Computed values

1. partially F-terminated AlN(0001) (three F to every four top Al atoms), surface F atom (bonded to Al; 0.1 Å below the adsorbate-free surface's top heavy atom; one of 4 alike) beside intact adsorbed acetic acid, coverage 1.00 × 10¹⁴ cm⁻²: r2SCAN ΔSCF on r2SCAN+rVV10 geometries (remark: its lab check passed, but had no case like this; the slab has an unscreened polarization field; the slab's own field lowers the top's lines by roughly 0.55 eV against the substrate's; a bond of the surface opens) F 1s core ionization energy (relative to the vacuum level of the surface with no adsorbate, calibrated using one experimental peak) 690.45 eV
2. bare Si0.5Ge0.5(100), with buckled dimers (p(2×2)), one impact of a neutral 35 eV Ar atom, incident along the normal, on a line that passes 0.80 Å from Ge at the top and 1.81 Å from Ge 1.5 Å below the top, slab at 0 K: r2SCAN molecular dynamics (remark: one trajectory, not a mean) final kinetic energy of the remaining atoms after 453 fs 7.59 eV, ΔE_pot(t_end = 453 fs) 15.68 eV, cumulative energy removed by heat-bath damping at the end of the run (t = 453 fs) 8.07 eV
3. gaseous TeH(SiH3), name: hydrido(silyl)tellurium: G0W0@ωB97X-D3(BJ)//ωB97X-D3(BJ) (remark: not checked against measurements) IE of occupied level 2, numbered from the top with degenerate levels merged 10.6 eV, IE of occupied level 3, numbered from the top with degenerate levels merged 12.3 eV, IE of occupied level 4, numbered from the top with degenerate levels merged 13.0 eV, IE of occupied level 5, numbered from the top with degenerate levels merged 13.3 eV, IE of occupied level 6, numbered from the top with degenerate levels merged 17.7 eV, IE of occupied level 7, numbered from the top with degenerate levels merged 20.2 eV
4. reaction TiI4* → TiI3* + I* on Al-terminated γ-TiAl(110) precovered with 8.8 CH3 per nm², surface cell area 1.37 nm²: rev-vdW-DF2 (remark: this method missed its lab check on clean surfaces' barriers; the layer has a lower arrangement that the search missed; the surface itself rearranges; counts from the reactant's rearranged layer; the search may have missed a lower arrangement of the layer; may include a further rebuilding of the surface; the layer is metastable; it binds differently on the clean surface; DFT didn't follow the whole path; the clean surface's value is doubtful) transition-state destabilisation relative to the clean surface, both energies referenced to the gas (positive = less stable) 0.62 eV
5. amorphous In-Zn-O with In:Zn = 5:1, In atom (bonded to 6 O; 3.40 Å from the defect) at interstitial H (charge -1; as H on metal; nearest metals In at 1.9 Å, In at 2.0 Å, In at 2.8 Å, Zn at 3.0 Å and In at 3.2 Å): r2SCAN (remark: not checked against measurements; a learned potential made the glass; usually not the lowest form at this charge; includes a lasting rearrangement of the glass; without the cell's charged background, about 0.2 eV higher per unit of positive charge; with the core hole its sign may differ) initial-state In 1s core-level shift (CLS) from the mean In binding energy in the defect-free film -0.42 eV, change in the atom's initial-state In 1s binding energy on introducing the defect -0.04 eV
6. Si-terminated IrSi(011) with one Si atom in the surface plane replaced by H, lattice parameters b < a < c, off-centre H in the vacancy, with vacancy formation: BEEF-vdW on rescaled rev-vdW-DF2 geometries (remark: the same calculation in rev-vdW-DF2 missed its lab check on pure metals) substitution energy E_sub, H on Si site, μ_H = ½ μ(H₂, gas), μ_Si = μ(bulk Si) 1.65 eV
7. 4H-silicon carbide, C_Si-S_C pair, 4H polytype, charge +1, spin 1/2, on the hexagonal site of C and the quasi-cubic site of Si, about Cs symmetry, nucleus: S with 3 Si at 2.13 to 2.15 Å, part of the defect, 2.45 Å from the atom with the most spin: r2SCAN on HSE06 geometries (remark: the isotropic part lacks core polarization) A_iso(³³S) 47.5 MHz, anisotropic ³³S hyperfine parameter b (A∥ = a + 2b) 1.69 MHz
8. bare monoclinic HfO2(-111), N atom (bonded to 2 C and Zr, and to Hf of the surface; N-C 1.46 to 1.48 Å, N-Zr 2.37 Å, N-surface Hf 2.37 Å) of intact adsorbed ZrCp(NMe2)3, coverage 0.76 per nm²: HSE06 ΔSCF on r2SCAN+rVV10 geometries (remark: not checked against measurements) shift in N 1s binding energy from N bonded to 2 C and Zr in gas-phase ZrCp(NMe2)3 (mean over 3 atoms) 0.47 eV
9. the reaction Ni(acac)2* → Ni(CH3C(O)CC(CH3)O)(acac)* + H* on Al/Ni-terminated NiAl(110) precovered with 11.0 H per nm², 1.64 nm² cell, acac: acetylacetonate: rev-vdW-DF2 (remark: this method missed its lab check on clean surfaces' barriers) energy barrier for the surface reaction from the adsorbed initial state 2.28 eV, apparent activation energy relative to the gas-phase reactant 0.57 eV, transition-state destabilisation relative to the clean surface, both energies referenced to the gas (positive = less stable) 0.55 eV
10. B1 magnesium oxide, Hg_Mg, net spin moment: 2 μB for charge +2, 1 μB for charge +1: HSE06 (remark: such values missed their lab check) E_rel (q = +2, from the q = +1 geometry) 0.94 eV, Huang–Rhys factor on the q = +2 potential energy surface, starting from the q = +1 structure 14, effective phonon energy ħΩ in charge state +2, along the +2/+1 configuration coordinate 57 meV, E_rel (q = +1, from the q = +2 geometry) 1.06 eV, Huang–Rhys factor on the q = +1 potential energy surface, starting from the q = +2 structure 15, effective phonon energy ħΩ in charge state +1, along the +2/+1 configuration coordinate 61 meV
11. interstitial H near the SiO₂/4H-SiC interfaces on both polar faces (model 3), 5.0 Å from interface 1 on the amorphous SiO₂ side, Si face (0001) of 4H-SiC, q = +1: 1 O bonds, q = -1: 1 Si bonds: HSE06 (remark: one site in one model; a metastable level; this method missed its lab check; includes rebonding) 1D configuration coordinate offset ΔQ, charge states +1/0 3.6 amu^½ Å
12. amorphous mixed oxide of indium, gallium and zinc in the atomic proportions 5:1:6, O atom (bonded to 1 Ga and 2 Zn; 3.33 Å from the defect) at interstitial H (charge +1; as a hydroxyl; nearest metals In at 2.5 Å, In at 2.6 Å, In at 2.7 Å, Ga at 2.7 Å and Zn at 3.0 Å): r2SCAN (remark: such values missed their lab check; a learned potential made the glass) ¹⁷O C_Q 5.35 MHz, electric field gradient asymmetry parameter 0.34
13. N_O defect near the interface between amorphous Al₂O₃ and the amorphous In₃GaZn₂O₈ beneath it, z = 5.3 Å into a-Al₂O₃ (z = 0 at interface 1), bonding neighbors: 4 Al: r2SCAN (remark: one site in one model; shallow levels aren't counted) equilibrium charge state for EF = E_VBM of a-In₃GaZn₂O₈ 1 e, charge state of lowest formation energy at the conduction band minimum of amorphous In₃GaZn₂O₈ 0.00 e
14. gaseous TeH(OtBu), name: (tert-butoxo)hydridotellurium: r2SCAN-D4//ωB97X-D3(BJ) (remark: not checked against measurements) vertical IP 8.11 eV, adiabatic electron affinity (EA_a) 0.97 eV, VDE (anion) 1.87 eV
15. Ga3AlP4 [P-43m], interstitial As, an ordered alloy: HSE06 (remark: a lower state may be missing; this method missed its lab check) lowest charge state that is stable -1 e
16. bare Ru(0001), band of the C-C stretch of CH3 bonded to C (mixed with the rock of CH3 bonded to C; symmetric N-C stretch of CH bonded to two C and N; the 2nd highest in wavenumber of 4 such; one mode per cell) at the reacting site after the step SiH3(NiPr2) → SiH3* + NiPr2*, 1.0 nm² cell: rev-vdW-DF2 (remark: not checked against measurements; the product may have lower forms) IR band intensity per simulation cell (electric field along the surface normal) 2.1 km/mol